Calculated properties

| Crystal | Symmetry | expt. | Theory | Result |
|---|---|---|---|---|
| LiTlTiO$_3$ | Cmcm, #63 | - | r²SCAN | closest Ti–O contact distance 1.77 Å; closest Li–O contact distance 2.11 Å; closest Tl–O contact distance 2.76 Å |
| Y$_{12}$ScC$_7$ | R$\bar{3}$, #148 | - | r²SCAN | Bader partial charge averaged over Y sites 1.21 e; Bader partial charge averaged over Sc sites 1.75 e; Bader partial charge averaged over C sites -2.33 e |
| Te | R$\bar{3}$m, #166 | Te (amorphous): formation enthalpy 2.7 kcal/mol, or 0.117 eV/atom (298 K) | r2SCAN+rVV10 | ΔH$_f$ 0.07 eV/atom |
| PbIrCl$_6$ | P$\bar{1}$, #2 | - | r2SCAN+rVV10 | spacing between the uppermost valence band and the next one of like spin 0.01 eV |
| LiI$_7$ | P$\bar{1}$, #2 | - | r2SCAN+rVV10 | calculated VBM–CBM gap 1.14 eV |
| La$_2$MnZnAs$_2$O$_2$ | P$\bar{4}$m2, #115 | - | r²SCAN | ΔH$_f$ -2.14 eV/atom |
| Ba$_2$Mg(OH)$_6$ | P2$_1$/c, #14 | - | r²SCAN | conduction-band effective mass 0.45 m₀ |
| ThTcI | R-3m | - | r2SCAN+rVV10 | minimum Tc–Tc interatomic distance 2.49 Å; closest Th–Tc contact distance 2.97 Å; closest Th–I contact distance 3.32 Å |